Computed values

HSE06 on r²SCAN+rVV10 geometries run on tetragonal (P42/nmc) HfO2 with Y on 12.5% of the cation sites and compensating vacancies on 3.12% of the O sites, with the dopants filling adjacent cation planes in turn, normal to the polar phase's a axis, stress-free, Hf28Y4O62 cell (remark: not checked against measurements; the tetragonal cell is distorted, and is tetragonal only on average) finished: highest filled level relative to the polar Pca21 phase's (aligned at the anions) = 0.03 eV, lowest empty level relative to the polar Pca21 phase's (aligned at the anions) = 0.48 eV
ωB97X-D3(BJ) run on gaseous IrOCl3, name: trichlorooxoiridium finished: Hirshfeld charge on the Ir atom = 0.51 e, Hirshfeld charge on the O atom = -0.18 e, Hirshfeld charge on each Cl atom = -0.11 e
r2SCAN meta-GGA run on InAs (F-43m) with Mg on 3.7% of the In sites (6.6×10²⁰ cm⁻³), periodic array of neutral dopants, at the undoped r2SCAN+rVV10 lattice, no spin-orbit coupling (remark: the same calculation in HSE06 missed its lab check) finished: rise of the absorption edge = 0.496 eV, optical effective mass of the holes = 0.498 m_e, unscreened plasma energy = 1.35 eV
optB88-vdW//r²SCAN+rVV10 run on a-SiO₂ with an OH site density of 4.1 sites/nm², reaction C11H19O2* + H2 → Hthd + H* at a full inhibitor layer of 2,2,6,6-tetramethyl-3,5-heptanedione (enol) (bound by Hthd + OH* → C11H19O2* + H2O; 1.4 per nm²), 1.45 nm² supercell (remark: r2SCAN+rVV10 missed its lab check on layers' densities and losses; one patch of a glass that a learned potential made; the reference surface relaxed to a lower form; the slab has a lower form) finished: activation barrier (from the adsorbed state) = 1.97 eV, transition-state energy (relative to the separated reactants) = 1.87 eV, reaction energy (from the separated reactants to the adsorbed products) = 0.58 eV, reaction energy (from the separated reactants to the separated products) = 1.79 eV, desorption energy of the gaseous product = 1.21 eV
r²SCAN on r²SCAN+rVV10 geometries run on bare Ru(0001), C atom (in C2H5Ga; bonded to 3 H and C) of reacted GaEt3 (split into C2H5Ga (on Ru) and 2 × C2H5 (on Ru)), coverage 0.99 per nm² (remark: other products may be lower; the hole is probably overscreened in this small cell; a charge-transfer final state, so the main line may lie higher) finished: Bader charge of C (with the core hole, counting its charge) = -1.09 e, adsorbate's gain of Bader electrons with the core hole (which overstates the charge transfer) = 0.71
RPBE on r²SCAN+rVV10 geometries run on one Mo atom on free-standing pristine monolayer 1H-WSe2, at 6% biaxial tension (remark: the same calculation in r2SCAN+rVV10 missed its lab check; may not be converged) finished: energy relative to the free atom (at the transition state for passing through) = -0.53 eV
r²SCAN ΔSCF on r²SCAN+rVV10 geometries run on clean RuAl(110) slab, C atom (in C4F3; bonded to C, and to 2 Ru and Al of the surface) of reacted hexafluorobutadiene (split into 3 × F (on Al and Ru) and C4F3 (on Al and Ru)), surface coverage 1.00 nm⁻² (remark: its lab check passed, but had no case like this; other products may be lower) finished: core-level C 1s binding energy (from the Fermi level, calibrated to one measured line) = 283.26 eV
optB88-vdW//rev-vdW-DF2 run on reaction chd* → cyclo[CH2CHCHCHCHCH]* + H* on N/Ti-terminated TiN(100), chd: 1,3-cyclohexadiene (remark: the same calculation in rev-vdW-DF2 missed its lab check) finished: activation barrier from the adsorbed reactant = 1.11 eV, energy of the transition state relative to the gas-phase reactant = 0.18 eV
HSE06-D3//r²SCAN+rVV10 run on HF precursor or reactant on an unpassivated monoclinic ZrO₂(-111) surface, molecularly adsorbed at 0.75 per nm² (remark: not checked against measurements; at best metastable, as a reacted form is lower in r2SCAN+rVV10) finished: adsorption energy (negative if bound) = -0.33 eV
harmonic transition-state theory on optB88-vdW//rev-vdW-DF2 run on breakdown of Al(CH₃)Br already adsorbed on molybdenum (111) into AlBr* and CH₃* (remark: the same calculation in rev-vdW-DF2 missed its lab check on barriers) finished: log10 of the forward rate constant in s⁻¹ (200 °C) = 9.7, log10 of the forward rate constant in s⁻¹ (300 °C) = 10.4, log10 of the forward rate constant in s⁻¹ (400 °C) = 10.8, log10 of the backward rate constant in s⁻¹ (300 °C, per site at unit coverages) = 9.7
HSE06 on r²SCAN geometries run on amorphous In-Zn oxide (In:Zn = 1:5), O atom (neighbours Zn at 2.03 Å (which has 3 O), Zn at 2.03 Å (5 O), Zn at 2.05 Å (4 O), Zn at 2.10 Å (4 O), Zn at 2.23 Å (5 O); 2.54 Å from the defect) at interstitial H (charge -1; as H on metal; nearest metals Zn at 1.6 Å, Zn at 1.7 Å, Zn at 2.4 Å, Zn at 2.6 Å and Zn at 3.1 Å) (remark: such values missed their lab check; a learned potential made the glass; usually not the lowest form at this charge) finished: quadrupole coupling C_Q of ¹⁷O = 2.55 MHz, field-gradient asymmetry η = 0.70
a mean-field microkinetic model on optB88-vdW//rev-vdW-DF2 (worse than guessing on published processes) run on thermal atomic layer deposition of CoAl on the Al/Co-terminated CoAl(110) surface with sequential Co(CO)₃(NO) and Al(CH₃CH(CH₂)CH₃)3 pulses, doses: 10 Pa for 2 s then 100 Pa for 10 s, with 5 s purges (remark: this model missed its lab check; growth from the precursor alone may be false; the model has no sink for the precursor's carbon, so any that stays limits growth; saturation is unsure, as dense layers rebuild the surface; no growth of CoAl, with solid AlN favoured; that may be false, as this functional puts deposition too far uphill; not yet steady) finished: net Al growth per cycle (300 °C) = 0.00 atoms/nm², net Co growth per cycle (300 °C) = 0.033 atoms/nm²
LAK on r²SCAN geometries run on amorphous In-Ga-Zn-O (In:Ga:Zn = 3:1:2), Ga atom (bonded to 4 O; 3.81 Å from the defect) at an O vacancy holding one H (charge -1; as H on metal; the missing O was bonded to 4 In; nearest metals In at 1.9 Å, In at 2.0 Å, In at 2.3 Å, In at 2.3 Å and Ga at 3.5 Å) (remark: such values missed their lab check; a learned potential made the glass; metals trap two of the electrons, and in HSE06 such forms are almost never as stable as charge +1) finished: quadrupole coupling C_Q of ⁷¹Ga = 14.2 MHz
r²SCAN+rVV10 run on Ruddlesden-Popper Sr2TiO4 with 1 K for Sr and 1 Ta for Ti in 4 formula units, lowest arrangement found, stress-free, space group Pmm2, the ideal Ruddlesden-Popper cell's axes a ≤ b (remark: not checked against measurements) finished: lattice constant a = 3.904 Å, lattice constant b = 3.904 Å, lattice constant c = 12.637 Å, volume per formula unit = 96.31 Å³, mean bond angle at the anions that join octahedra = 177.2 degrees, largest deviation of a cell angle from 90° = 0.1 degrees
ωB97M-V//PBE0-D3(BJ) in PySCF run on gas-phase reaction [Ag(OMe)]2 → 2 Ag(OMe) (remark: not checked against measurements) finished: dissociation enthalpy at 298 K = 181.1 kJ/mol
r2SCAN meta-GGA run on amorphous InGaZnO4 of low density (4.75 g/cm³), O atom (bonded to 1 In and 2 Ga; 2.67 Å from the defect) at an O vacancy holding one H (charge +1; as H on metal; the missing O was bonded to 2 In and 1 Ga; nearest metals Ga at 1.9 Å, In at 2.1 Å, In at 2.5 Å, Ga at 3.3 Å and In at 3.7 Å) (remark: such values missed their lab check; a learned potential made the glass) finished: quadrupole coupling C_Q of ¹⁷O = 5.35 MHz, field-gradient asymmetry η = 0.40